Calculated properties

We ran SevenNet-0 (machine-learned potential) on Al4ZrGeS10 (Amm2) and found that its arithmetic mean of the Voigt and Reuss shear moduli is 18.68 GPa, its Hill-averaged Young's modulus is 51.55 GPa, its ν (Hill average) is 0.380, its polycrystalline P-wave velocity is 5.770 km s⁻¹, its transverse sound velocity v$_t$ of the polycrystalline aggregate is 2.543 km s⁻¹ and its Debye temperature from elastic constants is 308.4 K. When V3Co2 (C2/c) is calculated with HSEsol, the calculated E$_g$ is 0.00 eV.